Calculated properties

Q: What does optB88-vdW give for Ta<sub>3</sub>Nb<sub>3</sub>W<sub>2</sub> (space group Pmmm)?
A: The volume is 17.5 Å³ per atom.

Task: estimate the PBE0@PBE result for the (0 0 1) face of aluminium tantalate (AlTaO<sub>4</sub>) (space group C2/m) (12.4 Å film).
Answer: theoretical band gap 6.45 eV

Q: What does DFT-PBEsol give for neutral hydrogen at an interstitial site in NbTi<sub>3</sub>Si<sub>3</sub>Ge (space group Pm) (32-atom cell)?
A: The largest shift of a host atom is 0.508 Å.

Task: estimate the PET-MAD-S 1.6 (machine-learned potential) result for PtAu (space group R-3m).
Answer: volume 16.3 Å³ per atom

Task: estimate the DFT-PBE result for the CdZnSSe(11-20) surface (space group R3m) (6.1 Å film).
Answer: electron affinity 4.02 eV

Q: What does PET-MAD-S 1.6+D3(BJ) (machine-learned potential) give for a zinc substitutional on aluminum in Al<sub>4</sub>Sb<sub>3</sub>As (space group P-43m) (1 in 16)?
A: The substitution energy is 0.50 eV.

Q: What does vdW-DF-cx give for the (100) surface of Ga2AlAs2Sb (space group I-4m2) (8.4 Å film)?
A: The ionization potential is 4.73 eV.

Q: What does DFT-PBEsol give for norsethite BaMgC<sub>2</sub>O<sub>6</sub> (space group R-3m)?
A: The theoretical band gap is 3.99 eV.

Task: estimate the WC result for a (110) film of CdO (about 9 Å thick, with Mg for the outermost Cd).
Answer: theoretical band gap 0.95 eV

Q: What does DFT-r2SCAN give for MnCu2 (space group P-3m1) (remark: doubtful: it includes the strain energy of another functional's geometry)?
A: The formation energy is 0.41 eV per atom.

Task: estimate the DFT-PBE result for CaMgGe<sub>4</sub>O<sub>10</sub> (space group P1).
Answer: formation energy -1.98 eV per atom

Q: What does DFT-PBEsol give for the (110) surface of Si3Ge2C3 (space group Fmm2) (7.1 Å film)?
A: The work function is 4.81 eV.